Relaxed structures from a DFT study of W on Si's site near the interface of pseudomorphic Si0.75Ge0.25 on Si(001)

They can include metastable forms and reference structures, such as a clean host or a free molecule. Learned potentials proposed many of the starting structures, and made any amorphous part.

A periodic cell (Ge30Si209W), relaxed in r2SCAN:
240
Lattice="12.174 0 0 0 12.174 0 0 0 32.9198" pbc="T T T"
Si 7.906 0.591 0.693
Si 11.554 1.844 0.701
Si 3.028 3.024 0.72
Si 6.671 4.278 0.696
Ge 10.333 5.461 0.721
Si 1.819 6.675 0.717
Si 5.461 7.918 0.71
Ge 9.113 9.126 0.718
Ge 0.621 10.299 0.697
Si 4.258 11.559 0.722
Ge 12.173 0.011 2.095
Si 3.642 1.205 2.093
Ge 7.293 2.431 2.09
Si 10.949 3.616 2.117
Si 2.388 4.838 2.073
Si 6.088 6.097 2.061
Si 9.732 7.293 2.121
Si 1.212 8.467 2.115
Si 4.841 9.727 2.091
Si 8.458 10.966 2.092
Ge 4.231 5.483 3.447
Si 7.892 6.695 3.442
Si 1.843 0.597 3.48
Si 5.453 1.784 3.472
Si 9.14 3.008 3.491
Si 0.581 4.259 3.473
Si 11.557 7.873 3.479
Si 3.024 9.12 3.47
Si 6.654 10.339 3.465
Ge 10.291 11.548 3.501
Si 3.589 7.303 4.85
Si 7.269 8.5 4.795
Si 10.94 9.681 4.832
Si 2.444 10.953 4.829
Si 6.07 12.157 4.848
Si 9.695 1.212 4.905
Ge 1.175 2.417 4.887
Ge 4.845 3.61 4.885
Ge 8.503 4.861 4.859
Si 12.147 6.059 4.869
Si 7.868 0.598 6.243
Si 1.795 6.663 6.229
Ge 5.458 7.862 6.214
Ge 9.1 9.058 6.214
Ge 0.59 10.334 6.211
Si 4.242 11.59 6.205
Si 11.493 1.807 6.291
Si 3.003 3.029 6.29
Si 6.682 4.233 6.272
Si 10.343 5.449 6.264
Si 3.631 1.197 7.617
Si 7.289 2.411 7.617
Si 2.396 4.858 7.628
Si 6.051 6.031 7.639
Si 9.668 7.227 7.635
Si 1.177 8.477 7.588
Ge 4.859 9.761 7.61
Si 12.129 12.154 7.629
Si 10.896 3.637 7.662
Ge 8.493 10.926 7.656
Si 1.795 0.568 8.955
Si 5.469 1.813 8.962
Si 9.061 3.031 9.046
Si 0.569 4.248 8.994
Si 4.229 5.419 8.994
Si 7.859 6.62 9.016
Ge 11.507 7.908 8.99
Ge 2.98 9.122 8.999
Si 10.344 11.546 9.037
Si 6.663 10.285 9.06
Si 1.195 2.387 10.29
Ge 6.098 -0.001 10.384
Si 9.706 1.197 10.373
Si 4.875 3.605 10.352
Si 8.373 4.829 10.442
Si 12.118 6.062 10.362
Ge 3.63 7.249 10.413
Si 10.908 9.73 10.429
Si 2.353 10.958 10.378
Ge 7.224 8.415 10.476
Si 3.029 2.94 11.615
Ge 11.576 1.782 11.74
Ge 10.261 5.5 11.748
Si 1.732 6.676 11.736
Si 7.933 0.617 11.788
Si 9.087 9.124 11.803
Si 0.58 10.318 11.773
Ge 4.201 11.559 11.765
Si 6.536 4.301 11.883
Si 5.397 7.727 11.943
Si 2.523 4.798 12.883
Si 3.627 1.244 13.137
Si 7.337 2.46 13.116
Si 1.194 8.496 13.133
Ge 11.005 3.674 13.166
Si 9.566 7.286 13.178
Ge 4.859 9.689 13.187
Si 8.514 10.962 13.158
Si 0.009 12.128 13.16
Si 5.589 5.88 13.517
Si 1.836 0.596 14.5
Ge 5.512 1.803 14.524
Si 9.122 3.085 14.535
Si 0.774 4.296 14.478
Si 7.699 6.634 14.537
Ge 11.483 7.931 14.501
Si 10.352 11.555 14.514
Si 2.98 9.148 14.553
Si 6.724 10.337 14.554
W 3.471 5.324 15.004
Si 5.039 3.758 15.814
Ge 9.738 1.23 15.901
Ge 1.245 2.44 15.896
Si 8.534 4.902 15.905
Ge 0.076 6.097 15.899
Si 3.847 7.465 15.949
Si 7.359 8.525 15.908
Si 10.968 9.781 15.922
Si 2.44 10.987 15.904
Si 6.116 12.136 15.923
Si 3.116 3.162 17.207
Si 7.906 0.606 17.301
Si 11.575 1.846 17.302
Si 6.758 4.281 17.32
Si 10.37 5.476 17.275
Si 1.961 6.725 17.256
Si 9.168 9.146 17.279
Si 0.63 10.38 17.269
Si 4.277 11.588 17.264
Si 5.587 8.042 17.352
Si 0.027 0.023 18.645
Si 3.715 1.289 18.578
Si 2.473 4.907 18.65
Si 6.119 6.132 18.638
Si 9.781 7.316 18.63
Si 1.278 8.552 18.615
Si 7.346 2.444 18.663
Si 10.974 3.669 18.654
Si 4.908 9.827 18.699
Si 8.547 10.966 18.652
Si 1.875 0.666 19.96
Si 5.509 1.855 20.004
Si 9.163 3.054 20.024
Si 0.636 4.285 19.999
Si 4.301 5.512 20.004
Si 7.949 6.718 20.002
Si 11.616 7.927 19.978
Si 3.077 9.164 20.011
Si 6.737 10.396 20.045
Si 10.376 11.583 20.006
Si 2.467 11.005 21.345
Si 6.117 0.042 21.387
Si 9.769 1.23 21.378
Si 1.246 2.459 21.356
Si 4.895 3.679 21.364
Si 8.546 4.889 21.369
Si 0.03 6.109 21.36
Si 3.677 7.33 21.368
Si 7.334 8.54 21.371
Si 10.992 9.751 21.352
Si 7.941 0.637 22.743
Si 11.598 1.842 22.726
Si 3.067 3.067 22.722
Si 6.72 4.28 22.73
Si 10.375 5.498 22.723
Si 1.851 6.716 22.726
Si 5.504 7.931 22.728
Si 9.164 9.146 22.724
Si 0.638 10.38 22.711
Si 4.284 11.589 22.727
Si 0.019 0.016 24.09
Si 3.668 1.238 24.087
Si 7.325 2.457 24.099
Si 10.979 3.668 24.085
Si 2.452 4.887 24.087
Si 6.104 6.102 24.091
Si 9.761 7.318 24.088
Si 1.238 8.547 24.078
Si 4.887 9.757 24.085
Si 8.543 10.97 24.088
Si 5.493 1.839 25.45
Si 0.626 4.276 25.45
Si 4.277 5.49 25.449
Si 7.932 6.707 25.449
Si 11.585 7.931 25.445
Si 3.06 9.145 25.446
Si 6.713 10.358 25.447
Si 1.843 0.624 25.45
Si 9.152 3.06 25.453
Si 10.365 11.579 25.452
Si 6.095 0.007 26.809
Si 9.749 1.229 26.815
Si 1.227 2.447 26.813
Si 4.878 3.66 26.811
Si 8.532 4.879 26.814
Si 0.011 6.1 26.81
Si 3.66 7.315 26.806
Si 7.316 8.529 26.809
Si 10.967 9.749 26.812
Si 2.446 10.968 26.809
Si 7.917 0.614 28.171
Si 11.575 1.836 28.176
Si 3.053 3.05 28.173
Si 6.701 4.263 28.173
Si 10.356 5.484 28.172
Si 1.836 6.704 28.171
Si 5.487 7.915 28.165
Si 9.138 9.138 28.172
Si 0.619 10.355 28.171
Si 4.268 11.571 28.173
Si 0.006 0.004 29.532
Si 3.653 1.222 29.537
Si 7.299 2.433 29.536
Si 10.958 3.657 29.541
Si 2.437 4.875 29.532
Si 6.08 6.086 29.531
Si 9.736 7.305 29.53
Si 1.222 8.527 29.533
Si 4.873 9.736 29.526
Si 8.522 10.962 29.535
Si 1.827 0.608 30.899
Si 5.473 1.826 30.906
Si 9.124 3.038 30.895
Si 0.615 4.263 30.897
Si 4.255 5.478 30.903
Si 7.903 6.695 30.887
Si 11.563 7.906 30.884
Si 3.053 9.124 30.893
Si 6.69 10.348 30.892
Si 10.351 11.572 30.89
Si 8.487 4.86 32.243
Si 7.269 8.51 32.246
Si 10.947 9.731 32.227
Si 2.465 10.955 32.246
Si 9.735 1.214 32.264
Si 1.212 2.432 32.263
Si 4.848 3.648 32.27
Si 0.01 6.09 32.253
Si 3.641 7.299 32.272
Si 6.078 12.167 32.264

A periodic cell (Ge30Si209W), relaxed in r2SCAN:
240
Lattice="12.174 0 0 0 12.174 0 0 0 32.9198" pbc="T T T"
Si 7.927 0.598 0.696
Si 11.575 1.852 0.698
Si 3.05 3.029 0.716
Si 6.693 4.285 0.699
Ge 10.357 5.477 0.722
Si 1.841 6.681 0.713
Si 5.483 7.922 0.714
Ge 9.134 9.134 0.721
Ge 0.64 10.306 0.695
Si 4.285 11.559 0.721
Ge 0.033 0.025 2.091
Si 3.681 1.212 2.083
Ge 7.331 2.444 2.092
Si 10.989 3.634 2.11
Si 2.427 4.849 2.067
Si 6.127 6.108 2.067
Si 9.772 7.313 2.13
Si 1.249 8.478 2.112
Si 4.879 9.735 2.098
Si 8.494 10.979 2.097
Ge 4.271 5.492 3.447
Si 1.889 0.603 3.467
Si 5.491 1.794 3.467
Si 9.189 3.031 3.485
Si 0.627 4.272 3.465
Si 7.938 6.708 3.451
Si 11.606 7.899 3.488
Si 3.06 9.127 3.471
Si 6.698 10.346 3.473
Ge 10.332 11.569 3.504
Si 6.115 0 4.844
Si 3.642 7.315 4.85
Si 7.336 8.515 4.811
Si 11.008 9.719 4.844
Si 2.488 10.966 4.827
Si 9.758 1.248 4.899
Ge 1.248 2.429 4.865
Ge 4.897 3.623 4.884
Ge 8.568 4.879 4.867
Si 0.037 6.077 4.861
Si 7.922 0.64 6.218
Si 1.853 6.679 6.234
Ge 5.513 7.881 6.213
Ge 9.185 9.076 6.226
Ge 0.653 10.378 6.249
Si 4.283 11.605 6.198
Si 11.586 1.82 6.272
Si 3.06 3.046 6.291
Si 6.739 4.248 6.267
Si 10.427 5.461 6.265
Si 3.68 1.21 7.616
Si 7.341 2.432 7.619
Si 11.034 3.644 7.639
Si 2.465 4.876 7.636
Si 6.12 6.049 7.63
Si 9.793 7.244 7.646
Si 1.24 8.495 7.593
Ge 4.913 9.784 7.601
Ge 8.584 10.986 7.615
Si 0.049 0.047 7.678
Si 1.882 0.667 9.041
Si 5.503 1.828 8.959
Si 9.2 3.001 8.96
Si 0.669 4.268 9.042
Si 4.301 5.443 8.994
Si 7.956 6.644 8.967
Ge 3.034 9.149 9
Si 6.747 10.37 8.985
Si 10.416 11.574 9.039
Ge 11.633 7.889 9.06
Si 8.602 4.819 10.29
Ge 7.359 8.518 10.341
Ge 6.147 0.023 10.381
Si 9.785 1.217 10.383
Si 1.351 2.509 10.449
Si 4.892 3.611 10.353
Ge 3.677 7.269 10.407
Si 10.985 9.751 10.422
Si 2.402 10.984 10.38
Si 0.141 6.06 10.479
Si 6.794 4.167 11.6
Ge 10.374 5.493 11.746
Si 5.536 7.901 11.739
Si 7.986 0.628 11.789
Ge 11.646 1.82 11.764
Si 9.15 9.153 11.776
Si 0.628 10.346 11.779
Ge 4.242 11.576 11.762
Si 3.149 3.182 11.891
Si 1.956 6.622 11.935
Si 6.064 5.931 12.889
Si 3.649 1.25 13.143
Si 7.371 2.462 13.12
Si 9.631 7.3 13.127
Si 1.215 8.51 13.13
Ge 11.095 3.697 13.214
Ge 4.866 9.69 13.18
Si 8.532 10.959 13.151
Si 0.03 12.141 13.172
Si 2.957 5.033 13.495
Si 1.843 0.612 14.519
Ge 5.516 1.808 14.524
Si 9.159 3.094 14.523
Si 0.855 4.351 14.531
Si 7.78 6.638 14.503
Ge 11.496 7.93 14.506
Si 6.717 10.336 14.537
Si 10.354 11.559 14.514
Si 2.97 9.156 14.554
W 4.982 5.868 14.997
Si 4.721 3.665 15.806
Ge 9.709 1.225 15.9
Ge 1.223 2.449 15.92
Si 8.482 4.875 15.894
Ge 12.137 6.062 15.927
Si 7.258 8.491 15.883
Si 10.91 9.764 15.918
Si 2.4 10.981 15.91
Si 6.076 12.12 15.914
Si 3.372 7.314 15.954
Si 6.607 4.321 17.198
Si 5.399 7.855 17.208
Si 7.859 0.591 17.283
Si 11.538 1.844 17.303
Si 3.052 3.037 17.334
Si 10.276 5.466 17.291
Si 9.084 9.117 17.264
Si 0.567 10.368 17.274
Si 4.23 11.554 17.267
Si 1.689 6.739 17.407
Si 12.137 0.01 18.647
Si 7.219 2.451 18.579
Si 6.047 6.098 18.635
Si 9.701 7.308 18.644
Si 4.809 9.705 18.604
Si 8.475 10.941 18.637
Si 3.628 1.191 18.661
Si 10.91 3.659 18.652
Si 2.401 4.877 18.659
Si 1.131 8.583 18.711
Si 1.79 0.602 20.012
Si 5.447 1.825 20.003
Si 9.056 3.052 19.97
Si 0.571 4.264 20.012
Si 4.228 5.484 20.007
Si 7.875 6.7 20.003
Si 11.495 7.931 20.042
Si 3.005 9.135 20.014
Si 6.642 10.322 19.98
Si 10.304 11.56 19.998
Si 9.683 1.222 21.341
Si 6.057 12.162 21.349
Si 1.183 2.435 21.366
Si 4.84 3.654 21.363
Si 8.483 4.87 21.358
Si 12.14 6.093 21.372
Si 3.622 7.308 21.371
Si 7.268 8.522 21.366
Si 10.903 9.754 21.393
Si 2.408 10.96 21.378
Si 7.879 0.598 22.72
Si 11.52 1.826 22.711
Si 3.014 3.046 22.724
Si 6.665 4.261 22.727
Si 10.314 5.473 22.724
Si 1.796 6.698 22.73
Si 5.448 7.914 22.731
Si 9.084 9.137 22.743
Si 0.578 10.346 22.732
Si 4.236 11.572 22.728
Si 12.143 0.006 24.082
Si 3.63 1.224 24.088
Si 7.279 2.43 24.081
Si 10.93 3.65 24.086
Si 2.411 4.871 24.088
Si 6.063 6.087 24.09
Si 9.711 7.302 24.087
Si 1.192 8.523 24.093
Si 4.848 9.745 24.089
Si 8.491 10.962 24.101
Si 1.801 0.614 25.444
Si 5.458 1.827 25.449
Si 9.107 3.036 25.446
Si 0.586 4.259 25.447
Si 4.24 5.478 25.449
Si 11.541 7.909 25.45
Si 3.023 9.134 25.448
Si 7.893 6.692 25.451
Si 6.67 10.35 25.458
Si 10.327 11.566 25.453
Si 6.068 0.004 26.816
Si 9.726 1.219 26.816
Si 1.204 2.438 26.812
Si 4.857 3.653 26.81
Si 8.505 4.863 26.81
Si 12.158 6.085 26.811
Si 3.639 7.308 26.807
Si 7.293 8.521 26.811
Si 10.943 9.739 26.811
Si 2.419 10.963 26.807
Si 7.899 0.608 28.175
Si 11.557 1.828 28.176
Si 3.036 3.044 28.172
Si 6.683 4.256 28.175
Si 10.334 5.47 28.171
Si 1.817 6.697 28.168
Si 5.468 7.909 28.168
Si 9.12 9.13 28.173
Si 0.601 10.348 28.169
Si 4.245 11.568 28.175
Si 0.002 0.001 29.532
Si 3.649 1.223 29.539
Si 7.297 2.432 29.539
Si 10.953 3.653 29.542
Si 2.435 4.874 29.531
Si 6.077 6.085 29.533
Si 9.731 7.3 29.529
Si 1.219 8.525 29.531
Si 4.869 9.737 29.526
Si 8.519 10.959 29.536
Si 1.829 0.607 30.9
Si 5.476 1.825 30.908
Si 9.126 3.039 30.899
Si 0.617 4.263 30.895
Si 4.258 5.478 30.903
Si 7.904 6.695 30.889
Si 11.564 7.906 30.881
Si 3.055 9.123 30.893
Si 6.692 10.347 30.893
Si 10.352 11.571 30.89
Si 8.505 4.868 32.246
Si 0.027 6.097 32.25
Si 7.284 8.515 32.249
Si 10.962 9.734 32.226
Si 2.482 10.959 32.246
Si 9.751 1.218 32.265
Si 1.228 2.438 32.259
Si 4.867 3.654 32.27
Si 3.659 7.304 32.272
Si 6.097 12.17 32.264

A periodic cell (Ge30Si209W), relaxed in r2SCAN:
240
Lattice="12.174 0 0 0 12.174 0 0 0 32.9198" pbc="T T T"
Si 7.915 0.595 0.683
Si 11.565 1.85 0.688
Si 3.039 3.028 0.707
Si 6.681 4.283 0.686
Ge 10.345 5.471 0.709
Si 1.831 6.68 0.705
Si 5.47 7.921 0.702
Ge 9.122 9.13 0.709
Ge 0.63 10.305 0.686
Si 4.27 11.561 0.709
Ge 0.015 0.021 2.08
Si 3.662 1.211 2.074
Ge 7.311 2.439 2.076
Si 10.97 3.63 2.098
Si 2.409 4.846 2.057
Si 6.106 6.104 2.051
Si 9.75 7.304 2.112
Si 1.231 8.476 2.101
Si 4.857 9.734 2.08
Si 8.473 10.974 2.08
Ge 4.25 5.492 3.434
Si 7.911 6.707 3.43
Si 1.866 0.604 3.457
Si 5.471 1.795 3.454
Si 9.164 3.027 3.466
Si 0.605 4.27 3.452
Si 11.58 7.889 3.465
Si 3.041 9.13 3.458
Si 6.67 10.35 3.451
Ge 10.308 11.564 3.484
Si 6.09 0 4.829
Ge 8.532 4.874 4.842
Si 0.006 6.073 4.846
Si 3.613 7.315 4.835
Si 7.292 8.515 4.78
Si 10.971 9.704 4.814
Si 2.466 10.968 4.814
Si 9.724 1.241 4.877
Ge 1.214 2.428 4.857
Ge 4.87 3.621 4.869
Si 7.893 0.64 6.206
Si 10.383 5.461 6.236
Si 1.822 6.679 6.215
Ge 5.481 7.881 6.197
Ge 9.132 9.082 6.186
Ge 0.616 10.359 6.205
Si 4.262 11.611 6.187
Si 11.54 1.816 6.253
Si 3.031 3.043 6.274
Si 6.709 4.248 6.253
Si 12.17 0.014 7.624
Si 3.656 1.216 7.607
Si 7.308 2.433 7.606
Si 10.963 3.642 7.613
Si 2.429 4.873 7.612
Si 6.082 6.049 7.613
Si 9.718 7.25 7.594
Si 1.206 8.497 7.569
Ge 4.883 9.785 7.587
Ge 8.544 10.98 7.597
Si 1.829 0.61 8.966
Si 5.479 1.847 8.964
Si 9.139 3.018 8.972
Si 0.609 4.261 8.981
Si 4.262 5.441 8.974
Si 7.91 6.646 8.957
Ge 11.543 7.92 8.977
Ge 3.005 9.144 8.983
Si 6.715 10.365 8.978
Si 10.377 11.571 9.016
Si 1.242 2.433 10.321
Si 8.507 4.832 10.32
Si 0.007 6.08 10.347
Ge 7.324 8.514 10.34
Ge 6.118 0.025 10.368
Si 9.736 1.211 10.361
Si 4.87 3.636 10.358
Ge 3.658 7.27 10.382
Si 10.95 9.755 10.404
Si 2.377 10.979 10.366
Ge 11.597 1.796 11.739
Si 3.035 3.028 11.709
Si 6.709 4.245 11.705
Ge 10.321 5.505 11.727
Si 1.789 6.676 11.743
Si 7.953 0.626 11.78
Si 5.509 7.885 11.75
Si 9.131 9.153 11.772
Si 0.607 10.335 11.764
Ge 4.223 11.574 11.754
Si 3.604 1.241 13.129
Si 7.339 2.466 13.109
Si 2.42 4.849 13.073
Si 6.125 6.065 13.093
Si 9.679 7.326 13.139
Si 1.228 8.504 13.109
Si 8.528 10.967 13.147
Ge 10.979 3.664 13.174
Ge 4.885 9.703 13.164
Si 0.012 12.13 13.156
Si 1.835 0.56 14.512
Ge 5.478 1.843 14.487
Si 9.104 3.077 14.536
Si 0.675 4.258 14.547
W 4.265 5.462 14.522
Ge 11.545 7.934 14.508
Si 3.023 9.08 14.52
Si 6.723 10.366 14.543
Si 10.354 11.552 14.513
Si 7.886 6.7 14.553
Ge 9.721 1.219 15.907
Ge 1.245 2.4 15.927
Si 8.507 4.88 15.917
Ge 0.024 6.075 15.939
Si 7.3 8.535 15.912
Si 10.945 9.765 15.92
Si 2.44 10.918 15.895
Si 6.079 12.168 15.92
Si 4.883 3.648 15.986
Si 3.655 7.311 15.962
Si 7.881 0.599 17.303
Si 11.56 1.823 17.312
Si 3.067 3.025 17.341
Si 6.72 4.26 17.32
Si 10.326 5.462 17.295
Si 1.847 6.708 17.343
Si 5.493 7.933 17.305
Si 9.128 9.128 17.277
Si 0.609 10.347 17.274
Si 4.252 11.55 17.274
Si 9.737 7.303 18.645
Si 3.655 1.187 18.672
Si 7.315 2.428 18.674
Si 10.952 3.649 18.662
Si 2.442 4.863 18.675
Si 6.094 6.094 18.659
Si 1.209 8.536 18.67
Si 4.875 9.749 18.666
Si 8.514 10.947 18.651
Si 0.002 12.165 18.652
Si 1.822 0.595 20.023
Si 5.482 1.817 20.023
Si 9.139 3.032 20.03
Si 0.607 4.259 20.019
Si 4.27 5.478 20.021
Si 7.917 6.698 20.016
Si 11.556 7.913 20.016
Si 3.044 9.136 20.019
Si 6.698 10.351 20.025
Si 10.345 11.556 20.009
Si 6.095 -0.001 21.387
Si 9.746 1.205 21.382
Si 1.217 2.429 21.374
Si 4.873 3.648 21.377
Si 8.524 4.867 21.375
Si 12.172 6.087 21.375
Si 3.653 7.305 21.375
Si 7.305 8.52 21.379
Si 10.949 9.736 21.378
Si 2.434 10.951 21.387
Si 7.92 0.604 22.744
Si 11.57 1.818 22.739
Si 3.043 3.041 22.732
Si 6.699 4.256 22.735
Si 10.349 5.475 22.735
Si 1.825 6.694 22.733
Si 5.478 7.911 22.736
Si 9.127 9.129 22.741
Si 0.604 10.341 22.738
Si 4.263 11.564 22.739
Si 3.653 1.217 24.095
Si 7.309 2.432 24.097
Si 10.958 3.648 24.094
Si 2.434 4.867 24.091
Si 6.087 6.083 24.093
Si 9.739 7.3 24.096
Si 1.215 8.516 24.096
Si 4.87 9.736 24.096
Si 8.523 10.953 24.104
Si 0.002 12.168 24.1
Si 4.261 5.474 25.45
Si 1.828 0.606 25.455
Si 5.48 1.823 25.452
Si 9.133 3.039 25.456
Si 0.61 4.258 25.453
Si 7.914 6.69 25.454
Si 11.564 7.908 25.456
Si 3.043 9.128 25.452
Si 6.695 10.343 25.457
Si 10.35 11.562 25.46
Si 9.741 1.215 26.819
Si 1.219 2.433 26.814
Si 4.87 3.648 26.81
Si 8.521 4.863 26.814
Si -0.001 6.082 26.815
Si 3.652 7.301 26.808
Si 7.307 8.516 26.813
Si 10.958 9.735 26.816
Si 2.437 10.954 26.812
Si 6.085 12.17 26.814
Si 7.91 0.604 28.172
Si 11.568 1.826 28.176
Si 3.047 3.041 28.171
Si 6.693 4.254 28.172
Si 10.346 5.47 28.173
Si 1.828 6.694 28.169
Si 5.479 7.905 28.166
Si 9.131 9.127 28.173
Si 0.613 10.345 28.171
Si 4.26 11.563 28.174
Si 3.653 1.217 29.534
Si 7.299 2.428 29.534
Si 10.957 3.649 29.54
Si 2.438 4.869 29.528
Si 6.08 6.08 29.528
Si 9.735 7.297 29.527
Si 1.223 8.52 29.53
Si 4.873 9.731 29.523
Si 8.522 10.955 29.533
Si 0.006 12.171 29.529
Si 1.829 0.606 30.893
Si 5.475 1.823 30.901
Si 9.125 3.035 30.892
Si 0.617 4.261 30.891
Si 4.257 5.476 30.897
Si 7.903 6.692 30.883
Si 11.565 7.904 30.877
Si 3.055 9.121 30.888
Si 6.692 10.344 30.887
Si 10.352 11.569 30.885
Si 8.496 4.862 32.236
Si 0.02 6.093 32.243
Si 7.276 8.51 32.24
Si 10.954 9.731 32.219
Si 2.474 10.956 32.237
Si 9.743 1.214 32.257
Si 1.221 2.434 32.252
Si 4.858 3.65 32.261
Si 3.651 7.3 32.264
Si 6.087 12.166 32.255
